Calculated properties

P42/nmc tetragonal ZrO2, Y on 12.5% of cation sites, compensating O vacancies on 3.12% of O sites, clamped to the polar phase's (111) plane at -2% biaxial strain, in its own lowest orientation, one quasi-random Zr28Y4O62 cell / r²SCAN (remark: not checked against measurements; the tetragonal cell is distorted, and is tetragonal only on average) / ε_∞ (mean): 4.92
gas-phase reaction Sn(iPr)(NMe2)3 → SnH(NMe2)3 + propene / transition-state theory on ωB97M-V//PBE0-D3(BJ) (remark: not checked against measurements) / log10 of the high-pressure-limit unimolecular rate constant k∞ in s⁻¹ at 200 °C: -20.5 / log10 of the high-pressure-limit unimolecular rate constant k∞ in s⁻¹ at 300 °C: -14.5 / log10 of the high-pressure-limit unimolecular rate constant k∞ in s⁻¹ at 400 °C: -10.3
the gas-phase reaction SnBr4 + HF → SnFBr3 + HBr / PBE0-D3(BJ) (remark: not checked against measurements; the barrier from the reactants' complex may be much higher) / single-step enthalpy of the transition state relative to separated reactants at 298 K: 70.7 kJ mol⁻¹ / activation entropy ΔS‡ at 298 K and 1 bar, elementary step, referenced to the isolated reactants: -127 J/(mol K)
unsupported 5-cation-layer (111) slab cleaved from ferroelectric o-HfO2 (Pca21), polar axis c, with 4 H2O taken up on each face and 1 × (H⁺ taken off on the positive face and H⁺ added on the negative face) per 45 Å² cell / r²SCAN+rVV10 (remark: not checked against measurements; some molecules are loosely bound and turn easily; sensitive to the arrangement of H; the k-mesh can miss a band edge) / ionization energy (IE) of the surface toward which the polarization points: 6.16 eV / ionisation energy at the polarisation's negative face: 5.16 eV
Cl-terminated Si(001)-(2×1) except at the reaction site, reaction C2H4(g) → C2H4* (addition to dangling bonds; one C atom bonds to each site) at the two atoms of one dimer (bare Ge and bare Ge), 2.36 nm² cell / RPBE//r²SCAN+rVV10 (remark: r2SCAN+rVV10 missed its lab check on barriers) / activation barrier relative to the adsorbed state: 0.20 eV / E_TS relative to separated reactants: 0.00 eV / activation energy for the back reaction: 0.86 eV
the gas-phase ion-pair formation e⁻ + Mo(O)EtCl → Mo(O)Et⁺ (rearranged) + Cl⁻ + e⁻ / CCSD(T)//ωB97X-D3(BJ) (remark: not checked against measurements; some of this molecule's thresholds have a large triples correction; a ground state's spin is unsure) / thermodynamic threshold (T = 0 K): 8.34 eV
amorphous SiO2 with 4.1 OH/nm², functionalized by O-H* + MoOF4 → O-MoOF3* + HF, reaction MoOF3* + H2 → MoHF3(OH)*, 1.45 nm² cell / rev-vdW-DF2//r²SCAN+rVV10 (remark: not checked against measurements; one patch of a glass that a learned potential made; the slab has a lower form) / activation energy from the adsorbed state: 2.32 eV / E_TS relative to the separated reactants: 2.21 eV / energy of the adsorbed products relative to the separated reactants: 1.27 eV
NbN (space group P-6m2, No. 187), vacancy-mediated Si diffusion, on N's site, paired with a vacancy of N / RPBE on r²SCAN geometries (remark: not checked against measurements; activation energies built on it missed their lab check) / E_m in the (001) plane: 3.26 eV / upper bound on the 3D migration barrier: 5.29 eV / highest transition-state energy among the impurity hops, referenced to the ground-state impurity–vacancy complex: 2.15 eV